Formula; Space group; Functional; E_f [eV per atom]
NaSr5Zn6O12; P21; r2SCAN; -2.15